{"formula": "2H-tungsten diselenide", "sg": "P6₃/mmc, hexagonal", "case": "complex formed by Nb at the W position and the Se vacancy, 2H phase, at the experimental lattice parameters, q = -1", "xc": "r²SCAN", "remark": "such values missed their lab check, which had only other elements", "initial-state W 4f core-level binding-energy shift relative to the perfect crystal, averaged over 2 atoms 2.5 Å from the defect center [eV]": -0.47, "initial-state Se 3d core-level binding-energy shift relative to the perfect crystal, averaged over 2 atoms 2.6 Å from the defect center [eV]": -0.61, "Se 3d binding energy shift relative to defect-free bulk in the initial-state approximation (single atom 2.8 Å from the defect centre) [eV]": -0.73, "initial-state Se 3d core-level binding-energy shift relative to the perfect crystal, averaged over 2 atoms 3.4 Å from the defect center [eV]": -0.36, "initial-state W 4f core-level binding-energy shift relative to the perfect crystal, averaged over 2 atoms 3.5 Å from the defect center [eV]": -0.39, "initial-state Se 3d core-level binding-energy shift relative to the perfect crystal, averaged over 2 atoms 3.6 Å from the defect center [eV]": -0.55}